Calculated properties

Task: estimate the r²SCAN result for the (001) surface of AcPd2B in Cmcm.
Answer: specific surface energy 1.0 J/m2

Task: estimate the r²SCAN result for orthorhombic Ac$_3$Ge$_2$Pt (100) in Pnma, no. 62.
Answer: specific surface energy 0.9 J/m2

Q: What does r²SCAN give for cubic CLa$_3$N$_3$Th (310) in Pm$\bar{3}$m, no. 221?
A: The specific surface energy is 0.8 J/m2.

Task: estimate the GGA-PBE result for the (001) surface of Th2CN in I41/amd.
Answer: specific surface energy 0.9 J/m2

Task: estimate the r²SCAN result for the (100) surface of BaNiC2 in Amm2 (no spin).
Answer: specific surface energy 0.9 J/m2

Q: What does GGA-PBE give for tetragonal IrW (112) in P4/mmm, no. 123?
A: The specific surface energy is 3.2 J/m2.

Task: estimate the r2SCAN+rVV10 result for the (331) surface of cubic Rb3Sb in Fm-3m (remark: perhaps lowered by a distortion).
Answer: specific surface energy 0.3 J/m2

Task: estimate the r2SCAN+rVV10 result for α-aluminium trifluoride (01$\bar{1}$2) in R$\bar{3}$c, no. 167 (alternative termination) (remark: may be polar).
Answer: specific surface energy 2.9 J/m2

Task: estimate the r²SCAN result for tetragonal Ac$_2$AsScSi (001) in P4/nmm, no. 129.
Answer: specific surface energy 0.5 J/m2

Q: What does r²SCAN give for the (0001) surface of Ti2Nb4O2N5 in P-3m1?
A: The specific surface energy is 0.1 J/m2.

Q: What does GGA-PBE give for ThSi2-type barium digermanide (110) in I4$_1$/amd, no. 141?
A: The specific surface energy is 0.5 J/m2.

Task: estimate the r²SCAN result for gamma-dimagnesium silicate (100) (alternative termination).
Answer: specific surface energy 1.6 J/m2

Q: What does GGA-PBE give for hexagonal AuSiTh (10$\bar{1}$1) in P$\bar{6}$m2, no. 187?
A: The specific surface energy is 1.1 J/m2.

Task: estimate the r2SCAN+rVV10 result for cubic AcNaTe$_2$ (211) in Fm$\bar{3}$m, no. 225.
Answer: specific surface energy 0.5 J/m2

Q: What does r2SCAN+rVV10 give for the (111) surface of WTc2Ga in Fm-3m?
A: The specific surface energy is 3.3 J/m2.

Q: What does r²SCAN give for the (210) surface of double perovskite Ba2ScTaO6 in Fm-3m?
A: The specific surface energy is 1.4 J/m2.